The band of the skeletal bend at CH bonded to two C, Ir and Pt (the higher in wavenumber of 2 such; one mode per cell) at the reacting site after the step Pt(MeCp)Me3 → C9H15Pt* + H* (Pt(MeCp)Me3 dissociates at a C-H bond of the ring's methyl) on adsorbate-free Ir(111) (1.0 nm² cell) was studied in rev-vdW-DF2 (remark: not checked against measurements; the product may have lower forms), where its out-of-plane IR intensity per cell equals 1.3 km/mol. Within r2SCAN+rVV10, the band of the bend of OH bonded to Hf and Si (one mode per cell) at the reacting site after the step Si-O-H* + HfCl4 → Si-O-HfCl3* + HCl (earlier: SiCl4 binds at O-H and loses Cl as HCl, then H2O replaces the grafted group's Cl with OH, releasing HCl (three times)) on OH-terminated α-cristobalite SiO₂(101) with 4.9 single Si-OH groups per nm² (1.6 nm² cell) (remark: not checked against measurements; the product may have lower forms) is found to have an out-of-plane IR intensity per cell of 180 km/mol. The band of the rock of CH3 bonded to N (the 2nd highest in wavenumber of 3 such; 2 modes per cell) at the reacting site after the step SiMe3(NMe2) → SiMe3* + NMe2* on bare Ag(111) (1.2 nm² cell) was studied in rev-vdW-DF2 (remark: not checked against measurements; the product may have lower forms), where its out-of-plane IR intensity per cell equals 0.0 km/mol. The band of the Ga-O stretch of OH bonded to Ga (mixed with the Sn-O stretch of O bonded to Ga, In and Sn; Ga-O stretch of O bonded to Ga, In and Sn; 2 modes per cell) at the reacting site after the step O-SnMe3* + H2O → O-SnMe2(OH)* + CH4 (earlier: SnMe4 binds at O-H and loses Me as CH4) on a-InGaZnO₄ with 6.9 surface OH sites per nm² (1.2 nm² cell) was studied in r2SCAN+rVV10 (remark: not checked against measurements; one small patch, and a learned potential made the glass; the product may have lower forms), where its out-of-plane IR intensity per cell equals 92 km/mol. Within r2SCAN+rVV10, the band of the C-C stretch of CH3 bonded to C (mixed with the rock of CH3 bonded to C; the highest in wavenumber of 3 such; one mode per cell) at the reacting site after the step Si-H* + Hf(NEtMe)4 → Si-Hf(NEtMe)3* + HNEtMe on Si(100)-(2×1), with one H on each dimer atom (1.2 nm² cell) (remark: not checked against measurements; the product may have lower forms) is found to have an out-of-plane IR intensity per cell of 3.7 km/mol. Within PBEsol, the band of the symmetric Mo-Cl stretch of Cl bonded to Mo (mixed with the motion of the slab's own bonds; one mode per cell) at the reacting site before the step O-MoCl4* + H2O → O-MoCl3(OH)* + HCl (earlier: MoCl5 binds at O-H and loses Cl as HCl) on hydroxylated α-Al2O3(0001), with 15.3 bridging OH per nm² (1.4 nm² cell) (remark: not checked against measurements; less sure, as it couples to atoms that were held) is found to have an out-of-plane IR intensity per cell of 22 km/mol. Within rev-vdW-DF2, the band of the symmetric Si-Cl stretch of Cl bonded to Si (mixed with the Si-Cl stretch of Cl bonded to Hf and Si; one mode per cell) at the reacting site after the step SiCl4 → SiCl3* + Cl* on bare monoclinic HfO2(-111) (1.3 nm² cell) (remark: not checked against measurements; the product may have lower forms) is found to have an out-of-plane IR intensity per cell of 20 km/mol. Within rev-vdW-DF2, the band of the bend of CH bonded to two C and Ru (the 2nd highest in wavenumber of 6 such; one mode per cell) at the reacting site after the step RuCp2 → Ru(C5H5)* + C5H5* on bare Cu(111) (0.9 nm² cell) (remark: not checked against measurements; the product may have lower forms) is found to have an out-of-plane IR intensity per cell of 0.0 km/mol.